DFT results

Compound & Symmetry & Case & Functional & Result & lab value \\
\hline
Rb2Sc2InTe6 & C2/m & Te 3d core level, reference: NiTe2, in space group 164 & r2SCAN & binding energy with respect to E$_{F}$ 571.20 eV; core-electron binding energy shift (ΔCEBE) -1.42 eV; initial-state component of the XPS chemical shift -1.87 eV; relaxation contribution to the binding energy shift 0.45 eV & - \\
SrS3 & P-421m & - & r2SCAN & average on-site harmonic force constant for strontium 53 N/m; average on-site harmonic force constant for sulfur 133 N/m & - \\
ZrTeO$_{5}$ & C2/c & n-type conduction & HSE06 + spin-orbit coupling & 600 K Seebeck coefficient when doped to 1e+18 carriers per cubic centimeter -514 uV/K; 600 K Seebeck coefficient when doped to 1e+19 carriers per cubic centimeter -318 uV/K; 600 K Seebeck coefficient when doped to 1e+20 carriers per cubic centimeter -140 uV/K & - \\
stillwellite-type BaBAsO$_{5}$ & - & n-type conduction & HSE06 + spin-orbit coupling & 600 K Seebeck coefficient when doped to 1e+18 carriers per cubic centimeter -499 uV/K; 600 K Seebeck coefficient when doped to 1e+19 carriers per cubic centimeter -303 uV/K; 600 K Seebeck coefficient when doped to 1e+20 carriers per cubic centimeter -128 uV/K & - \\
GaSiTe & R$\bar{3}$m & n-type conduction & HSE06 + spin-orbit coupling & 300 K Seebeck coefficient when doped to 1e+18 carriers per cubic centimeter -479 uV/K; 300 K Seebeck coefficient when doped to 1e+19 carriers per cubic centimeter -284 uV/K; 300 K Seebeck coefficient when doped to 1e+20 carriers per cubic centimeter -114 uV/K; 300 K Seebeck coefficient when doped to 1e+21 carriers per cubic centimeter -46 uV/K & - \\
CsLiHgS2 & Cmme & at 300 K & r2SCAN+rVV10 & phononic part of the thermal conductivity for heat flow along the crystallographic a axis 1.6 W/m·K; κ$_{L}$ along b 0.79 W/m·K; lattice thermal conductivity κ$_{l}$ in the c direction 1.2 W/m·K & - \\
ordered In$_{0.2}$Ga$_{0.8}$Sb & R3m & n-type conduction & HSE06 + spin-orbit coupling & (S²σ/τ)_max at T = 300 K subject to abs(S) ≥ 100 μV/K 0.68 ×10¹⁰ W/(m K² s); (S²σ/τ)_max at T = 600 K subject to abs(S) ≥ 100 μV/K 29 ×10¹⁰ W/(m K² s) & - \\
Cs1 O1 Pa1 S2 & P2$_{1}$/m & for T = 300 K & r2SCAN+rVV10 & frequency at which the normalised accumulated lattice thermal conductivity reaches 50% 37 cm-1; frequency at which the normalised accumulated lattice thermal conductivity reaches 90% 202 cm-1 & - \\
hexagonal CsNiF3 & P63/mmc & - & r2SCAN+U and HSE06 & optical permittivity ε$_{opt}$ 2.25; vibrational part of the static dielectric constant 6.06; refractive index 1.50; birefringence δ 0.036; reflectivity below the band gap 0.040; α$_{el}$ 6.19 Å³ per formula unit & refractive index 1.5102 (at 589 nm, greatest principal value) \\
GaInSr$_{2}$S$_{5}$ & Cmc2$_{1}$ & - & r2SCAN & energy above hull (E$_{hull}$) 20 meV per atom; atomization energy per atom 4.19 eV per atom; crystallographic density D$_{x}$ 4.10 g cm⁻³ & - \\
double perovskite TaAlCa$_{2}$O$_{6}$ & - & n-type conduction & HSE06 + spin-orbit coupling & 900 K Seebeck coefficient when doped to 1e+18 carriers per cubic centimeter -764 uV/K; 900 K Seebeck coefficient when doped to 1e+19 carriers per cubic centimeter -565 uV/K; 900 K Seebeck coefficient when doped to 1e+20 carriers per cubic centimeter -369 uV/K; 900 K Seebeck coefficient when doped to 1e+21 carriers per cubic centimeter -185 uV/K & - \\
schafarzikite-type ZnSb$_{2}$O$_{4}$ & - & - & r2SCAN & average on-site harmonic force constant for zinc 141 N/m; average on-site harmonic force constant for antimony 330 N/m; average on-site harmonic force constant for oxygen 194 N/m & - \\